Computed values

[r2SCAN+rVV10] Si(100)-(2×1), with one NH2 and one H on each dimer, and every NH2 on the same side of the row, band of the symmetric Si-C stretch of CH3 bonded to Si (one mode per cell) at the reacting site after the step N-H* + SiMe3(NMe2) → N-SiMe3* + HNMe2, 1.2 nm² cell (remark: the product may have lower forms): d_avg of the bonds involved in the stretching mode = 1.872 Å, longitudinal Cartesian force constant between the bonded atoms = 14.5 eV/Å², contribution of the assigned motion to the band = 62 %